crystal & space group & method & result \\
\hline
Ti$_3$Sn$_5$ & Pmmm & r2SCAN & mean density of states in a window of roughly ±0.2 eV centred on E$_F$ 0.572 states/eV per atom \\
Sn$_3$Si$_7$ & Cm & AM05 & calculated direct gap E$_g$,dir 0.463 eV \\